Calculated properties

When the reaction Ru(acac)2(CO)2* → Ru(acac)(CO)2* + acac* on Al-terminated RuAl(100) precovered with 2.5 CH3 per nm² (1.61 nm² cell, acac: acetylacetonate) is calculated with optB88-vdW//rev-vdW-DF2 (remark: the same calculation in rev-vdW-DF2 missed its lab check on clean surfaces' barriers; any barrier to entering the layer is left out), the transition-state energy referenced to the vapor-phase reactant is -3.87 eV.

We ran optB88-vdW//rev-vdW-DF2 on the reaction H2O2* → 2 OH* on Rh(111) precovered with 6.0 Cl per nm² (1.01 nm² cell) (remark: the same calculation in rev-vdW-DF2 missed its lab check on clean surfaces' barriers; the saddle has no imaginary mode on a rigid slab; any barrier to entering the layer is left out; the saddle is mainly another motion than the bond's breaking) and found that its transition-state energy referenced to the vapor-phase reactant is -0.66 eV.

When the reaction Ru(PF3)5* → Ru(PF3)4* + PF3* on Ru(0001) precovered with 1.9 PF3 per nm² (1.59 nm² cell) is calculated with r²SCAN+rVV10//rev-vdW-DF2 (remark: the same calculation in rev-vdW-DF2 missed its lab check on clean surfaces' barriers; any barrier to entering the layer is left out; the saddle is mainly another motion than the bond's breaking; further bonds break past the saddle), the transition-state energy referenced to the vapor-phase reactant is -0.89 eV.

When the reaction Ir(cod)(Cp)* → Ir(cyclo[CCHCHCHCH])(cod)* + H* on Ir(111) precovered with 1.2 (Cp) per nm² (1.61 nm² cell, cod: 1,5-cyclooctadiene) is calculated with rev-vdW-DF2 (remark: this method missed its lab check on clean surfaces' barriers; any barrier to entering the layer is left out), the transition-state energy referenced to the vapor-phase reactant is -0.81 eV.

We ran rev-vdW-DF2 on CO2* scission to CO* + O* on Si-terminated Mo3Si (110) precovered by 3.0 CO nm⁻² (1.35 nm² cell) (remark: this method missed its lab check on clean surfaces' barriers; any barrier to entering the layer is left out) and found that its transition-state energy referenced to the vapor-phase reactant is -0.07 eV.

We ran optB88-vdW//rev-vdW-DF2 on the reaction Mo(CH2CHCH2)Cp(CO)2* → Mo(CH2CCH2)Cp(CO)2* + H* on Mo(321) precovered with 1.8 CH2CHCH2 per nm² (1.67 nm² cell) (remark: the same calculation in rev-vdW-DF2 missed its lab check on clean surfaces' barriers; the layer rearranges into a higher form than its reference, and a lower one may exist; the search may have missed a lower arrangement of the layer) and found that its transition-state energy referenced to the vapor-phase reactant is -3.64 eV.